Simulation summary

NbRhAl$_2$(110) surface (space group P4/mmm, no. 123), t$_{film}$ = 8.3 Å
functional: DFT (LDA)
mean density of states in a window of roughly ±0.2 eV centred on E$_F$: 0.643 states/eV per atom

MgZr$_2$Ir$_3$ (space group P4/mmm, no. 123), Ni$_\text{Ir}$ defect (next to 6 Ir, 4 Mg and 4 Zr), 1 out of 12
functional: DFT (LDA)
remark: doubtful: it includes the strain energy of another functional's geometry
energy of substitution: 0.9 eV

Sr5InGa5 (space group P-6m2), neutral He interstitial, 33-atom cell
functional: DFT (r2SCAN)
mean density of states in a window of roughly ±0.4 eV centred on E$_F$: 0.479 states/eV per atom

Sc8As3Se4 (space group C2/m)
functional: mBEEF
mean density of states in a window of roughly ±0.4 eV centred on E$_F$: 0.469 states/eV per atom

ScHfAg(110) surface (space group Pnma, no. 62), t$_{film}$ = 8.5 Å
functional: PET-OMAD-S (machine-learned potential)
surface energy γ: 1.7 J m⁻²

BaPt2GeBi (space group P21/m)
functional: MS-PBEl
mean density of states in a window of roughly ±0.2 eV centred on E$_F$: 0.379 states/eV per atom

Zr4SnC2As (space group Amm2)
functional: DFT (r2SCAN)
theoretical E$_{gap}$: 0.0 eV

LiCrBr$_4$ (space group P2/m, no. 10), isolated sheet, 1 layer thick
functional: hybrid DFT (HSE06)
remark: doubtful: it includes the strain energy of another functional's geometry
heat of formation: -1.3 eV atom⁻¹

Ba6SSe5 (space group C2/m), Sb substituting for Se (site 2 of 3), 1 in 20
functional: r²SCAN+D3(BJ)
remark: doubtful: it includes the strain energy of another functional's geometry
energy of substitution: 3.5 eV

rock-salt KBr (space group Fm-3m), (001) surface, 9.8 Å film
functional: mTASK
remark: doubtful
spectral absorptance of the suspended film at a wavelength of 589 nm: 0.000 %
spectral absorptance of the suspended film at a wavelength of 193 nm: 0.006 %

CoNiCu$_6$(11$\bar{2}$0) surface (space group R3m, no. 160), t$_{film}$ = 6.2 Å
functional: DFT (PBEsol)
net magnetization: 0.3 μB/atom

MnNi$_2$Zn (space group I4/mmm, no. 139)
functional: hybrid DFT (HSE06)
net magnetization: 1.2 μB/atom